wurtzite-type AlN with lutetium substituted on 16.7% of the cation sites, (0001) epitaxial film, -1% biaxial strain, alloy modeled by one Al40Lu8N48 SQS; PBEsol (remark: not checked against measurements); longitudinal wave velocity along the c axis at constant electric displacement 8.07 km s⁻¹
beta-Si3N4, Re-for-Si substitution (ReSi), lowest-energy configuration for each charge state; r2SCAN (remark: not checked against measurements); relaxation volume at charge +1, Fermi level at the top of the valence band 7.4 Å^3; trace of the relaxation volume tensor for q = +1, EF at the CBM 9.7 Å^3